First-principles data

gas-phase dissociation CoCl2(NMe3)⁺ (in loosely held pieces) → CoCl2 + NMe3⁺ | ωB97M-V//ωB97X-D3(BJ) (remark: not checked against measurements; a ground state's spin is unsure) | reaction energy for dissociation at 0 K: 0.20 eV
gas-phase dissociative electron attachment e⁻ + Ir(EtCp)(CO) → Ir(EtCp)⁻ + CO | B2GP-PLYP-D3(BJ)//ωB97X-D3(BJ) (remark: not checked against measurements; a ground state's spin is unsure) | reaction threshold energy from thermochemistry at 0 K: 2.02 eV
bare RuAl(110), surface Ru atom (bonded to 6 Al and 4 Ru, and to Ti of the adsorbate; 0.1 Å below the adsorbate-free surface's top heavy atom) beside intact adsorbed TiBr4, coverage 1.00 per nm² | r²SCAN ΔSCF on r²SCAN+rVV10 geometries (remark: its lab check passed, but had no case like this; partly dissociated, with a bond stretched by over 18%; its calibration, in a metal, may not carry over; at best metastable, as a reacted form is lower) | BE(Ru 3d5/2) relative to the Fermi edge with single-line experimental calibration: 279.16 eV
amorphous In-Zn-O with In:Zn = 2:1, Zn atom (bonded to 4 O at 1.98 to 2.05 Å), melt-quench model no. 2, without defects | r²SCAN with semicore states (remark: such values missed their lab check; a learned potential made the glass) | QCC C_Q for Zn-67: -15.1 MHz
the gas-phase dissociative electron attachment e⁻ + GaBr3(py) → GaBr2(py) + Br⁻, py: pyridine | B2GP-PLYP-D3(BJ)//ωB97X-D3(BJ) (remark: not checked against measurements) | reaction threshold energy from thermochemistry at 0 K: 0.65 eV
gas-phase dissociative ionization e⁻ + AlCl(NMe2) → AlCl⁺ + NMe2 + 2 e⁻ | r²SCAN-D4//ωB97X-D3(BJ) (remark: not checked against measurements) | reaction threshold energy from thermochemistry at 0 K: 10.99 eV
amorphous HfO2 film surface with an areal OH density of 6.7/nm², reaction O-[C3H9Si]* + Ru(EtCp)2 → O-Ru(EtCp)* + [C3H9Si]EtCp (Ru(EtCp)2 = bis(ethylcyclopentadienyl)ruthenium) at a full inhibitor layer of (dimethylamino)trimethylsilane (bound by SiMe3(NMe2) + H* → SiC3H9* + C2H7N; 2.5 per nm²), lateral cell area 1.19 nm², under 10 Pa of gas | transition-state theory on rev-vdW-DF2//r²SCAN+rVV10 (remark: not checked against measurements; from a constrained structure, not a true saddle; one patch of a glass that a learned potential made; the final products' energy is unknown; with estimated vibrations) | log₁₀ of the net reaction rate per surface site (s⁻¹) at 150 °C, side reactions ignored: -52.3 | log₁₀ of the net reaction rate per surface site (s⁻¹) at 250 °C, side reactions ignored: -42.6 | log₁₀ of the net reaction rate per surface site (s⁻¹) at 350 °C, side reactions ignored: -36.1
F atom transfer from adsorbed SiH2F to the Si-terminated (112) surface of tetragonal WSi2, leaving SiH2* | rev-vdW-DF2 (remark: not checked against measurements) | reaction energy with each species adsorbed separately: -0.52 eV
gaseous SiEt2Cl, name: chlorodiethylsilicon | binary-encounter-Bethe (BEB) theory on Hartree-Fock orbitals with an ωB97M-V threshold (remark: not checked against measurements) | total electron impact ionisation cross-section at 50 eV: 16.5 Å² | total electron impact ionisation cross-section at 70 eV: 17.3 Å² | total electron impact ionisation cross-section at 100 eV: 16.6 Å² | total electron impact ionisation cross-section at 200 eV: 12.9 Å² | total electron impact ionisation cross-section at 500 eV: 7.42 Å² | total electron impact ionisation cross-section at 1000 eV: 4.46 Å²
MoP [P-6m2], free-standing 0.8 nm thick (0001) film, 5 atomic layers, both faces Mo-terminated, with 5.5 F atoms/nm² adsorbed in an ordered layer on the top face | PBEsol on rescaled r²SCAN geometries (remark: not checked against measurements) | adsorption energy per F atom relative to ½ F2 (negative = bound, no ZPE): -4.15 eV
Al-P co-doped m-HfO2 (P21/c), 6.25 cat% Al and 6.25 cat% P, fully relaxed Hf28Al2P2O64 supercell, one special quasi-random structure | DFT (PBEsol) | mean static k value at fixed strain: 17.4 | ε_min^S (static, smallest principal value): 14.9 | intermediate principal static dielectric constant at constant strain: 17.2 | maximum principal value of the clamped static dielectric tensor (constant strain): 20.0
bare NiAl(110), surface Al atom (bonded to 6 Ni and 2 Al, and to Cl of the adsorbate; 0.2 Å above the adsorbate-free surface's top heavy atom; one of 4 alike) beside intact adsorbed MoCl5, coverage 1.08 per nm² | PBEsol ΔSCF on r²SCAN+rVV10 geometries (remark: its lab check passed, but had no case like this; may be in another magnetic state) | Al 2p3/2 core-level shift with respect to the substrate line: -0.02 eV
substitutional F on the O site in amorphous In-Zn-O (In:Zn = 1:1), oxygen site, original nearest neighbors: Zn 1.95 Å, In 2.05 Å, In 2.11 Å | r2SCAN meta-GGA (remark: a learned potential made the glass; not checked against measurements; one site in one model) | incorporation energy of ½F2 into the O vacancy (initial charge 0, final charge +1, Fermi energy at the CBM, negative if exothermic): -4.84 eV | incorporation energy of ½F2 into the O vacancy (initial charge +2, final charge +1, Fermi energy at the CBM, negative if exothermic): -4.34 eV
Si(110) surface with all other surface sites capped by H, reaction SiCl4(g) → SiCl3* + Cl* (dissociative adsorption) at two top atoms that surface each other across a trough (bare Si and bare Si), 1.25 nm² surface cell | transition-state theory on r²SCAN+rVV10 (remark: this method missed its lab check on barriers) | log10 of the rate constant in s⁻¹ from the adsorbed state at 800 °C: 9.3
bare Ru(0001) surface relative to amorphous SiO2 with 4.1 OH nm⁻², initial uptake of tricarbonyl(trimethylenemethane)ruthenium after the inhibitor 1,2,4-triazole (100 Pa; a layer with a one-molecule gap in each cell wherever it stays), 10 Pa precursor partial pressure | transition-state theory on r²SCAN+rVV10 (no better than guessing on published processes) (remark: this method missed its lab check on sticking probabilities; first steps on ideal surfaces, not a film's selectivity; one patch of a glass that a learned potential made; the reference surface relaxed to a lower form; the slab has a lower form; this approach missed its lab check on selectivity; uptake on Ru(0001) is rough) | log10 of the uptake rate ratio of Ru(0001) to SiO2 at 150 °C: 7.6
gaseous W(CO)5, name: pentacarbonyltungsten | ωB97M-V//ωB97X-D3(BJ) | C 2p character of the added electron's orbital in the geometry-optimised anion: 46 % | W 5d character of the added electron's orbital in the geometry-optimised anion: 20 % | O 2p character of the added electron's orbital in the geometry-optimised anion: 19 % | W 6s character of the added electron's orbital in the geometry-optimised anion: 5 % | portion of the geometry-optimised anion's extra-electron orbital falling outside the shells occupied in the free atoms: 7 % | r.m.s. radius of the attached electron's orbital in the geometry-optimised anion: 2.2 Å
CH3Cl adsorbed on N/Ti-terminated TiN(100) | optB88-vdW//rev-vdW-DF2 (remark: the same calculation in rev-vdW-DF2 missed its lab check) | surface binding energy of the adsorbate, E_b (negative if bound): -0.53 eV | E_f [CH4(g)/HCl(g)/H2(g) reference]: 0.29 eV
W (wolfram) [#229], relaxed shear on the (112) plane in the [-1-11] direction at a fixed hydrostatic pressure of −2 GPa, stress and strain measured from equilibrium at that pressure | r2SCAN meta-GGA | lowest phonon frequency on a small supercell's q-grid at shear strain γ = 17.5% (zone-center acoustic modes omitted, negative for an unstable mode): 2.50 THz
isolated Co adatom on Co(0001) with 0.25 ML of Cu substituted into the surface layer | transition-state theory on RPBE (remark: not checked against measurements; the added element's arrangement is assumed) | per-path rate constant for hopping in the lowest-barrier direction at 25 °C: 1000 s⁻¹ | per-path rate constant for hopping in the lowest-barrier direction at 100 °C: 78000 s⁻¹ | per-path rate constant for hopping in the lowest-barrier direction at 250 °C: 1.1e+07 s⁻¹ | per-path rate constant for hopping in the lowest-barrier direction at 400 °C: 1.8e+08 s⁻¹
Gd-doped wurtzite Al0.75Sc0.25N with Gd on 12.5% of cation sites, fully relaxed Al30Sc12Gd6N48 supercell, one special quasi-random structure | r²SCAN+rVV10 (remark: this method missed its lab check) | ordinary component of the high-frequency dielectric tensor, E ⊥ c: 5.22 | high-frequency dielectric constant parallel to the c axis: 5.44
4H-SiC(000-1) slab with the remaining surface sites capped by H atoms, reaction SiH3* + H* → SiH2* + H2(g) (elimination from an adsorbed fragment; the group's H leaves with the other site's H) at two neighbouring top atoms (C-SiH3 and C-H), 0.98 nm² supercell | HSE06-D3(BJ)//r²SCAN+rVV10 (remark: its k-points omit Γ, so the gap may be too wide) | vacuum-aligned lowest empty level of the slab after reaction and purge of any gaseous product: -1.13 eV
metathesis reaction In(CH3)3 + Al(CH3)2Cl → In(CH3)2Cl + Al(CH3)3 in the gas phase | ωB97X-D3(BJ) | new In–Cl bond length in the first product: 2.36 Å | Mayer bond order of the first product's new indium–chlorine bond: 0.92 | Hirshfeld charge of In in the first product: 0.62 e | interatomic distance R(Al-C) of the newly created bond in the second product: 1.96 Å | BO_Mayer(Al–C) of the new bond in product 2: 1.05 | Hirshfeld charge on Al in the second product: 0.59 e
aqueous silicon oxynitride etch step in which water breaks the Si-N bond of the model cluster Si(OSiH3)(NH2)2-NHSiH3 with the help of H3PO4, 3 additional explicit water molecules, 1 M etchant, associative pathway, not the lowest path found | LC-ωPBE-D3(BJ)/SMD//B3LYP-D4 (remark: this method missed its lab check; ωB97M-V's Si-N barriers are far below those from measured etch rates) | free energy of activation ΔG_act (25 °C, max. rise from reactants or any prior minimum): 100.1 kJ mol⁻¹
formation of Si(CH3)3 and HCl from SiCl(CH3)3 and a free H atom via gas-phase abstraction | transition-state theory with Eckart tunneling on r²SCAN-D4//ωB97X-D3(BJ) | log10 rate constant (cm3 molecule-1 s-1, 100 °C, high-P limit): -19.0 | log10 rate constant (cm3 molecule-1 s-1, 200 °C, high-P limit): -17.3 | log10 rate constant (cm3 molecule-1 s-1, 300 °C, high-P limit): -16.1 | log10 rate constant (cm3 molecule-1 s-1, 400 °C, high-P limit): -15.3